Calculated properties

RPBE//rev-vdW-DF2 predicts that atomic H on Si-terminated NbSi2(10-12) with 9.8 H per nm² preadsorbed (supercell area of 1.53 nm²) (remark: the same calculation in rev-vdW-DF2 missed its lab check on clean surfaces) has a formation energy with H2(g) as the reference state of -0.10 eV and a change in adsorption energy relative to the clean surface (positive = weaker binding) of 0.22 eV. ωB97M-V/C-PCM//B3LYP-D4 gives the aqueous cleavage of the Si-B bond of SiF3-BH3⁻ (a cluster model of boron-doped silicon) by F⁻ (3 additional explicit water molecules, 1 M etchant, associative mechanism) (remark: this method missed its lab check; the change with temperature is unreliable; continuum solvation is poor at so high a charge) a log10(k_Eyring/s⁻¹) per bond at 80 °C with 1 mol/L etchant of -9.2. hybrid DFT (HSE06) predicts that Ga on In's site next to interstitial O in bixbyite In2O3 (Ia-3) (in its lowest form at each charge) (remark: not checked against measurements) has a hydrostatic strain-induced shift in formation energy for charge state q = +2 at ΔV/V = -1.5%, with EF at the valence band maximum of 108 meV, a hydrostatic strain-induced shift in formation energy for charge state q = +2 at ΔV/V = +1.5%, with EF at the valence band maximum of -110 meV, a change in defect formation energy at -2% biaxial strain in the (001) plane, most favorable orientation, charge state +2, Fermi level at the VBM of -57 meV, a change in defect formation energy at +2% biaxial strain in the (001) plane, most favorable orientation, charge state +2, Fermi level at the VBM of -228 meV, a change in defect formation energy at -1% strain under uniaxial stress along [110] for charge state +2, most favorable orientation, Fermi level at the VBM of -32 meV and a change in defect formation energy at +1% strain under uniaxial stress along [110] for charge state +2, most favorable orientation, Fermi level at the VBM of -64 meV. HSEsol predicts that Y on Al's site next to Zn on Al's site in alpha-Al2O3 (R-3c) (in its lowest form at each charge) (remark: the supercell may bias an open shell's anisotropy; not checked against measurements) has a formation energy shift per percent of tensile biaxial (001) strain, q = +1, at EF = EV of -498 meV/%, a dE_f/dε for uniaxial stress ∥ [100] (ε > 0 in tension, q = +1, EF = E_VBM, min. over orientations) of -209 meV/% and a strain coefficient of the formation energy (tension positive) for uniaxial loading along [100] with free lateral relaxation, most positive over orientations, charge +1, Fermi level at EV of -143 meV/%. HSE06 on r2SCAN geometries predicts that a Zn atom (bonded to 4 O and 1 H; to 4 O without the defect; 2.18 Å from the defect) at an O vacancy with one H 3.7 Å away (charge -1; as H on metal; the missing O was bonded to 1 In, 1 Ga and 2 Zn; the metals nearest to the vacant site are Ga at 1.2 Å, Ga at 1.7 Å, Ga at 2.8 Å, Zn at 3.0 Å and In at 3.3 Å) in a-InGaZnO4 model prepared by cooling at 3 K/ps (remark: such values missed their lab check; a learned potential made the glass; it may ionize in a larger cell; metals trap two of the electrons, and in HSE06 such forms are almost never as stable as charge +1) has a ⁶⁷Zn C_Q of -37.7 MHz. HSE06 on r2SCAN geometries gives an O atom (bonded to 3 In and 1 Ga; 2.86 Å from the defect) at an O vacancy holding two H (charge +2; as one H on metal and a hydroxyl; the missing O was bonded to 2 In and 2 Ga; nearest metals Ga at 1.9 Å, In at 2.2 Å, In at 2.3 Å, Ga at 3.3 Å and Ga at 3.5 Å) in amorphous indium gallium oxide with an atomic In:Ga ratio of 2:1 (remark: such values missed their lab check; a learned potential made the glass) a C_Q(¹⁷O) of -3.44 MHz. ωB97M-V/SMD//B3LYP-D4 gives the fourth transition state in the aqueous cleavage of the Si-N bond of SiF3-NHSiH3 (a cluster model of silicon nitride) by HF (4 further explicit waters, etchant at 1 mol/L, associative path; at this point: Si-N breaks and H transfer) a Si(central)–N(leaving) Wiberg index of 0.04, an IAO charge on the central Si atom of 2.04 e and a q_IAO(leaving N) of -1.02 e. r2SCAN+rVV10 gives the reaction Si-O + HBr → Si-Br + H-O of one molecule with one Si-O bond in amorphous La2Si2O7 (at one 1.68 Å bond picked for a low transition state, with the attacked Si bonded to 4 O, and the leaving O to 2 Si and 1 La at angles of 115° and 122° to the bond) (remark: this method missed its lab check on reaction energies; a learned potential made the glass; other bonds change too; the search is unsure in glasses with a metal; the molecule splits at another bond first) a ΔrG at 25 °C and gas partial pressures of 1 bar each of 1.33 eV, a ΔrG at 400 °C and gas partial pressures of 1 bar each of 1.95 eV and a ΔrG at 900 °C and gas partial pressures of 1 bar each of 2.75 eV. rev-vdW-DF2 gives atomic Cl adsorbed on Si-terminated CoSi2(111) precovered with 9.0 Cl per nm² (1.12 nm² cell) (remark: this method missed its lab check on clean surfaces; the surface itself rearranges; the layer rearranges into a higher form than its reference, and a lower one may exist; may include a further rebuilding of the surface) a binding energy to the surface (negative if bound) of -2.41 eV and a change in adsorption energy relative to the clean surface (positive = weaker binding) of 0.82 eV. r2SCAN on r2SCAN+rVV10 geometries gives an F atom (bonded to C; F-C 1.36 Å; one of 2 alike) of intact adsorbed hexafluorobutadiene on bare (10-10) face of GaN (adsorbed at a surface density of 1.01 × 10¹⁴ per cm²) a ground-state Bader charge of F of -0.65 e, a final-state Bader charge of F, including the core-hole charge of 0.06 e and a screening electrons gained by the adsorbate with the core hole (Bader count, which overstates charge transfer) of 0.45. hybrid DFT (HSE06) gives the N_O-Cl_O complex in beta-Ga2O3 (charge +1, spin 1/2, on the O site with 3 Ga at a mean 1.91 Å and the O site with 3 Ga at a mean 1.87 Å, about C1 symmetry, nucleus: O with 3 Ga at 1.80 to 1.95 Å, 2.97 Å from the atom with the most spin) an a_iso(¹⁷O) of -4.45 MHz, an anisotropic ¹⁷O hyperfine coupling constant b (A∥ = a + 2b) of -3.48 MHz, a ¹⁷O nuclear quadrupole coupling e²Qq/h of 6.38 MHz, a quadrupole asymmetry parameter of 0.22, a net spin within the atom's Voronoi cell of 0.019 electrons and a s-orbital spin population in the atom's PAW sphere of 0.001 electrons. hybrid DFT (HSE06) gives a Nb_Ge center in alpha-quartz GeO2 (P3_121, no. 152) (μi = μi(pure element) for every species) (remark: a hybrid suits this metal reservoir poorly; not checked against measurements) a formation energy ΔEf with the Fermi level at the center of the bandgap of -3.64 eV, a favoured charge state with the Fermi energy at the middle of the band gap of 1 e, a defect formation energy at the valence band maximum (q = +1) of -6.43 eV and a defect formation energy at the valence band maximum (q = -1) of 3.67 eV. DFT (r2SCAN) gives a Ga atom (bonded to 4 O; 2.83 Å from the defect) at interstitial H (charge -1; as H on metal; nearest metals Ga at 1.6 Å, Ga at 2.6 Å, Ga at 2.7 Å, Ga at 2.8 Å and Zn at 2.9 Å) in amorphous gallium zinc oxide with an atomic Ga:Zn ratio of 5:1 (remark: such values missed their lab check; a learned potential made the glass; usually not the lowest form at this charge) a ⁷¹Ga quadrupolar coupling constant C_Q of 5.5 MHz and a η (EFG) of 0.80. HSE06 at r2SCAN's lattice gives Mg on Zr's site next to N on O's site in monoclinic ZrO2 (P21/c) (charge 0, at a 3-fold site of O, C1 symmetry, local vibrational mode: the only one, mainly a stretch of O-N) (remark: its lab check passed, but had no case like this) a mode frequency (harmonic) of 1125 cm^-1. RPBE//rev-vdW-DF2 gives dissociation of adsorbed Si2H6 into SiH3SiH2* and H* on Ni-terminated δ-Ni2Si(100) (lattice parameters b < a < c) bearing 13.4 Si atoms per nm² (supercell area of 1.05 nm²) (remark: the surface itself rearranges; the reactant is unbound in this method, so this means little) an Ea from the adsorbed reactant of 0.62 eV. DD-RSH-CAM gives a Ni_i center in B-Nb2O5 a distance between Ni and its nearest neighbor O in the +4 charge state of 1.98 Å, a distance between Ni and its nearest neighbor O in the +3 charge state of 1.91 Å, a distance between Ni and its nearest neighbor O in the +2 charge state of 1.99 Å, a distance between Ni and its nearest neighbor O in the +1 charge state of 1.97 Å and a distance between Ni and its nearest neighbor O in the 0 charge state of 1.98 Å.